DFT results

compound  space group  functional  theoretical density [g cm⁻³]
double perovskite Y₂CoRuO₆  -  r2SCAN+U  6.30
monoclinic Sr₂YbTaO₆  P2₁/c  DFT (r2SCAN)  7.51
tetragonal SrCuAgSn₂  I4̄m2  DFT (r2SCAN)  6.82
monoclinic Ca₄RhSn  C2/c  DFT (r2SCAN)  3.52